{"compound": "GaAlNP", "space_group": "Cm", "method": "DFT (r2SCAN)", "unit-cell parameter a [angstrom]": 13.11, "unit-cell parameter b [angstrom]": 3.496, "lattice parameter c [angstrom]": 8.234}
{"compound": "Mg2Cu3Ge", "space_group": "R-3m", "system": "As substituting for Ge, 1 in 4", "method": "DFT (r2SCAN)", "unit-cell parameter a [angstrom]": 5.026, "lattice parameter c [angstrom]": 12.00, "mean dopant-site bond length (CN = 6) [angstrom]": 2.486, "change in average atomic volume [%]": 0.526}
{"compound": "Ag2IrF6", "space_group": "P-31m", "system": "Ag-site Co (Co_Ag), site fraction 1/6", "method": "DFT (r2SCAN)", "unit-cell parameter a [angstrom]": 5.542, "lattice parameter c [angstrom]": 4.539, "mean dopant-site bond length (CN = 6) [angstrom]": 2.079, "change in average atomic volume [%]": -8.726}
{"compound": "U3Ga5", "space_group": "Cmmm", "system": "Ga-site Ge (Ge_Ga) (site 2 of 3), 10% Ge doping", "method": "DFT (PBEsol)", "unit-cell parameter a [angstrom]": 7.991, "unit-cell parameter b [angstrom]": 9.055, "lattice parameter c [angstrom]": 3.920, "mean dopant-site bond length (CN = 12) [angstrom]": 2.958, "change in average atomic volume [%]": 0.675}
{"compound": "Pt2AgTe3", "space_group": "P-3m1", "method": "DFT (r2SCAN)", "unit-cell parameter a [angstrom]": 7.965, "lattice parameter c [angstrom]": 5.363, "mass density [g/cc]": 9.928, "average nearest-neighbor distance [angstrom]": 2.664, "closest atom–atom distance [angstrom]": 2.611}
{"compound": "Ga2Al4As5Sb", "space_group": "Cm", "system": "As-site S (S_As) (site 2 of 5), site fraction 1/15", "method": "DFT (r2SCAN)", "unit-cell parameter a [angstrom]": 13.46, "unit-cell parameter b [angstrom]": 4.089, "lattice parameter c [angstrom]": 11.47, "mean dopant-site bond length (CN = 4) [angstrom]": 2.472, "change in average atomic volume [%]": -0.151}
{"compound": "FrVTe2", "space_group": "C2/c", "system": "Fr-site Cs (Cs_Fr), 12.5% Cs doping", "method": "hybrid DFT (HSE06)", "unit-cell parameter a [angstrom]": 8.566, "unit-cell parameter b [angstrom]": 13.87, "lattice parameter c [angstrom]": 6.348, "mean dopant-site bond length (CN = 8) [angstrom]": 4.101, "change in average atomic volume [%]": -0.284}
{"compound": "YSeO3F", "space_group": "P21/m", "system": "O-site As (As_O) (3-fold site), 16.7% As doping", "method": "DFT (r2SCAN)", "unit-cell parameter a [angstrom]": 4.291, "unit-cell parameter b [angstrom]": 8.564, "lattice parameter c [angstrom]": 6.467, "d_avg (doped site to nearest atom) [angstrom]": 2.419, "change in average atomic volume [%]": 17.22}
{"compound": "MgZnSn3O8", "space_group": "Cm", "method": "hybrid DFT (HSE06)", "unit-cell parameter a [angstrom]": 9.990, "unit-cell parameter b [angstrom]": 6.122, "lattice parameter c [angstrom]": 5.363}
{"compound": "ScInO3", "space_group": "R3", "system": "O-site F (F_O) (site 2 of 2), site fraction 1/24", "method": "DFT (r2SCAN)", "unit-cell parameter a [angstrom]": 5.477, "lattice parameter c [angstrom]": 14.98, "mean dopant-site bond length (CN = 4) [angstrom]": 2.291, "change in average atomic volume [%]": 0.707}
{"compound": "copper monoxide (CuO)", "space_group": "I4/m", "experiment": "CuO (C2/c): density 6.45 g/cm³ (298 K)", "method": "DFT (r2SCAN)", "unit-cell parameter a [angstrom]": 6.825, "lattice parameter c [angstrom]": 3.871, "mass density [g/cc]": 5.860, "average nearest-neighbor distance [angstrom]": 1.921, "closest atom–atom distance [angstrom]": 1.921}
{"compound": "TaMoN", "space_group": "P4/nmm", "system": "Mo-site Sb (Sb_Mo), 6.25% Sb doping", "method": "DFT (r2SCAN)", "unit-cell parameter a [angstrom]": 3.067, "lattice parameter c [angstrom]": 7.926, "d_avg (doped site to nearest atom) [angstrom]": 2.621, "change in average atomic volume [%]": 0.788}
{"compound": "rock-salt yttrium(III) nitride", "space_group": "Fm-3m", "system": "Y-site Mg (Mg_Y), site fraction 1/16", "method": "DFT (r2SCAN)", "unit-cell parameter a [angstrom]": 4.878, "mean dopant-site bond length (CN = 6) [angstrom]": 2.460, "change in average atomic volume [%]": -1.146}
{"compound": "Ba3Pd2Zn4", "space_group": "C2/m", "system": "Zn-site Ni (Ni_Zn) (next to 1 Pd and 2 Zn), site fraction 1/12", "method": "DFT (r2SCAN)", "unit-cell parameter a [angstrom]": 12.12, "unit-cell parameter b [angstrom]": 4.454, "lattice parameter c [angstrom]": 9.068, "mean dopant-site bond length (CN = 3) [angstrom]": 2.473, "change in average atomic volume [%]": -1.375}
{"compound": "Hf2TaS4Se2", "space_group": "P-1", "method": "r2SCAN+D3(BJ)", "unit-cell parameter a [angstrom]": 3.564, "unit-cell parameter b [angstrom]": 6.056, "lattice parameter c [angstrom]": 9.465}
{"compound": "Ti5V8", "space_group": "R-3m", "method": "DFT (r2SCAN)", "unit-cell parameter a [angstrom]": 4.850, "lattice parameter c [angstrom]": 28.41}
{"compound": "W5GeSi9", "space_group": "I4mm", "system": "W-site Nb (Nb_W) (site 1 of 5), 5% Nb doping", "method": "DFT (r2SCAN)", "unit-cell parameter a [angstrom]": 3.225, "lattice parameter c [angstrom]": 39.31, "mean dopant-site bond length (CN = 10) [angstrom]": 2.631, "change in average atomic volume [%]": 0.359}
{"compound": "Sn3Si11", "space_group": "I-4m2", "method": "DFT (r2SCAN)", "unit-cell parameter a [angstrom]": 4.004, "lattice parameter c [angstrom]": 39.99}
{"compound": "LaPdSi", "space_group": "I41md", "system": "La-site Gd (Gd_La), 10% Gd doping", "method": "DFT (PBEsol)", "unit-cell parameter a [angstrom]": 4.212, "lattice parameter c [angstrom]": 14.54, "mean dopant-site bond length (CN = 12) [angstrom]": 3.172, "change in average atomic volume [%]": -0.843}
{"compound": "2H-niobium(IV) sulfide", "system": "Nb-site Se (Se_Nb), site fraction 1/8", "method": "r2SCAN+D3(BJ)", "unit-cell parameter a [angstrom]": 3.367, "lattice parameter c [angstrom]": 11.94, "mean dopant-site bond length (CN = 6) [angstrom]": 2.534, "change in average atomic volume [%]": 2.241}
{"compound": "In2Ga2PSb3", "space_group": "Amm2", "system": "Ga-site Ge (Ge_Ga) (next to 4 Sb), site fraction 1/8", "method": "DFT (r2SCAN)", "unit-cell parameter a [angstrom]": 4.374, "unit-cell parameter b [angstrom]": 8.781, "lattice parameter c [angstrom]": 12.41, "mean dopant-site bond length (CN = 4) [angstrom]": 2.656, "change in average atomic volume [%]": 0.715}
{"compound": "Ti3NbGe5Si3", "space_group": "P2", "method": "DFT (r2SCAN)", "unit-cell parameter a [angstrom]": 4.933, "unit-cell parameter b [angstrom]": 8.491, "lattice parameter c [angstrom]": 5.008}
{"compound": "MgTiTa2O8", "space_group": "C2", "method": "DFT (r2SCAN)", "unit-cell parameter a [angstrom]": 6.604, "unit-cell parameter b [angstrom]": 10.52, "lattice parameter c [angstrom]": 4.844}
{"compound": "NaLiTe", "space_group": "P4/nmm", "method": "hybrid DFT (HSE06)", "unit-cell parameter a [angstrom]": 4.513, "lattice parameter c [angstrom]": 7.323, "mass density [g/cc]": 3.508, "average nearest-neighbor distance [angstrom]": 2.913, "closest atom–atom distance [angstrom]": 2.794}